First-principles data

compound, space group, theory, ε_1 at 633 nm, "optical dielectric constant (imaginary part, 633 nm)"
Ag1 Al1 Ba2 Zn6, C2/m, r²SCAN, -13, 17
Ca3RhC4, C2/m, r²SCAN, 5.7, 5.1
Cu1 Zn2 Zr1, F4̄3m, r²SCAN, -0.08, 20
Si3 Y2 Zn1, Imm2, r²SCAN, 0.34, 19
Ga1 Se3 Te4 Y8, R3̄m, r2SCAN+rVV10, -0.08, 6.5
La1 O1 Sc2 Zr1, P4/mmm, r²SCAN, -5.1, 19
Ag3 As1 Se4, P4̄3m, r2SCAN+rVV10, 7.3, 4.1
Ca3 Mg4 Rh4, Immm, r²SCAN, -3.9, 16